ordered MgSn0.5Ge0.5As2 (space group I-4) was studied in PBEsol, where its Debye temperature ΘD from the average sound velocity equals 260.1 K.
ordered In0.75Ga0.25Se (space group R3m) (-1.6% uniaxial strain parallel to [11-20]) was studied in MACE-MPA-0+D3(BJ) (machine-learned potential), where its mean atomic volume equals 28.6 Å³ per atom.
Within PBEsol, Ta2AuSi (tantalum gold silicide) (space group P4/mmm) is found to have a N(E) within ~0.2 eV of EF of 0.526 states/eV per atom, a mean Fermi velocity ⟨vF⟩ of 4.442 10⁵ m/s, a directionally averaged bare plasma frequency of 4.564 eV, a Drude plasma frequency for light polarized in the basal plane of 4.870 eV, a product of resistivity and electron mean free path, averaged over directions of 12.87 10⁻¹⁶ Ω m² and a ρ0λ within the basal plane of 11.49 10⁻¹⁶ Ω m².
Be2CuAlTe4 (beryllium copper aluminum telluride) (space group I-42m) (at 4.5 gigapascals) was studied in r2SCAN, where its total (electronic + ionic) dielectric constant equals 9.0.
GaTaO4 (gallium orthotantalate) (space group F-43m) was studied in PBEsol, where its lowest zone-center optical phonon frequency (negative if imaginary) equals 27.79 1/cm, its relative permittivity εr (electronic contribution, averaged over directions) equals 2.348, its directionally averaged long-wavelength refractive index equals 1.532 and its ne − no equals 0.000.
intermetallic TiV2Co6Sn3 (space group Immm) (at 16 gigapascals) was studied in PBEsol, where its lowest zone-center optical phonon frequency (negative if imaginary) equals 88.14 1/cm.
Cu3In (space group I4/mmm) was studied in r2SCAN, where its lowest zone-center optical phonon frequency (negative if imaginary) equals 104.9 1/cm, its e-ph resistivity at 300 K (I ∥ ab) equals 4.213 uOhm cm, its ρph(300 K) along c equals 4.823 uOhm cm, its λ equals 0.305 and its mean free path le of conduction electrons at 300 K equals 18.24 nm.
InSbV2O8 (space group P2) (on the lattice of BiSbV2O8) was studied in PBEsol, where its calculated band gap Eg equals 1.65 eV.
HfSn2SSe5 (space group P3m1) was studied in mBEEF (remark: doubtful: it includes the strain energy of another functional's geometry), where its formation energy equals -0.71 eV atom⁻¹.
Within r2SCAN, Dy4Ni4BiSb3 (dysprosium nickel bismuth antimonide) (space group P-43m) is found to have a degree of spin polarisation around EF of -79.96 % and a highest spin magnetic moment among all atomic sites of 4.935 μ_B.
Within r2SCAN+D4, Si2CN4 (space group Aea2) (+0.5% biaxial strain in the (001) plane) (remark: without LO-TO splitting) is found to have a highest-frequency Γ mode without LO–TO splitting of 2325 1/cm.
ZrSnPt3Se10 (zirconium tin platinum selenide) (space group P3m1) was studied in HSE06+D3(BJ), where its N(E) within ~0.4 eV of EF equals 0.091 states/eV per atom, its Voigt–Reuss–Hill shear modulus equals 36.72 GPa, its E_VRH equals 91.34 GPa, its elastic stiffness c11 equals 172.3 GPa, its elastic stiffness c12 equals 51.44 GPa and its elastic stiffness c13 equals 31.18 GPa.
ScTl2InCl6 (scandium thallium indium chloride) (space group R3) (-1.5% uniaxial strain parallel to [1-100]) was studied in LC-ωPBE, where its calculated minimum direct energy gap equals 8.524 eV.
ordered Hg0.25Zn0.75Se0.25S0.75 (space group Pmm2) was studied in HSE06, where its crystallographic density Dx equals 5.367 g/cc, its average nearest-neighbor distance equals 2.386 Å, its cell length a equals 3.958 Å, its b-axis lattice constant equals 7.931 Å, its c lattice constant equals 5.636 Å and its mean S–neighbor distance (4 nearest neighbors) equals 2.422 Å.
Within r2SCAN, CdGeN2 (cadmium germanium nitride) (space group I-42d) is found to have a cell length a of 4.920 Å, a c lattice constant of 8.624 Å, a crystallographic density Dx of 6.778 g/cc and an average nearest-neighbor distance of 1.964 Å.
Tl2NaIrF6 (space group Fm-3m) was studied in PET-MAD-S 1.6 (machine-learned potential), where its Voigt–Reuss–Hill shear modulus equals 25.01 GPa, its E_VRH equals 64.40 GPa, its elastic stiffness c11 equals 97.50 GPa, its elastic stiffness c12 equals 26.97 GPa, its elastic stiffness c44 equals 19.82 GPa and its Poisson's ratio (Voigt–Reuss–Hill average) equals 0.287.
La4P3Se (space group I4/mmm) (cell parameters taken from Y4P3Se) was studied in r2SCAN, where its N(E) within ~0.2 eV of EF equals 0.223 states/eV per atom.
Within AM05, intermetallic Au2Ag (space group I4/mmm) is found to have a formation energy of -0.02 eV atom⁻¹.
Within HSE06+D3, HfS2 (hafnium(IV) sulfide) (space group R-3m) (uniaxial [0001] strain of +1%, laterally clamped) is found to have an average nearest-neighbor distance of 2.533 Å, a shortest S–X distance (X in the first shell) of 2.533 Å and a maximum distance from S to its first-shell neighbors of 2.533 Å.
intermetallic Zn3Al (space group P-1) was studied in optB86b-vdW, where its calculated band gap Eg equals 0.00 eV.
ordered Hf0.75Ti0.25C (space group Pm-3m) was studied in r2SCAN, where its λ equals 0.222 and its mean free path le of conduction electrons at 300 K equals 16.80 nm.
Within BEEF-vdW, intermetallic NbSn2 (space group I4/mmm) is found to have a N(E) within ~0.2 eV of EF of 0.400 states/eV per atom, a mean Fermi velocity ⟨vF⟩ of 5.704 10⁵ m/s, a directionally averaged bare plasma frequency of 4.294 eV, a Drude plasma frequency for light polarized in the basal plane of 4.622 eV, a bare c-axis plasma frequency ωp,c of 3.548 eV and a product of resistivity and electron mean free path, averaged over directions of 17.21 10⁻¹⁶ Ω m².
Within PET-OMAD-S (machine-learned potential), intermetallic Ba6SrCa2Zn3 (space group Cmm2) is found to have a transverse wave speed cT in a polycrystalline solid of 1.579 km/s and a Debye temperature ΘD from the average sound velocity of 151.2 K.
Within rVV10, HfZrS3Te (space group Cm) (+1.5% biaxial strain in the (100) plane, other dimensions held) is found to have a strain energy Es of 4.355 meV/atom and a mean biaxial stress (tension positive) of 1.821 GPa.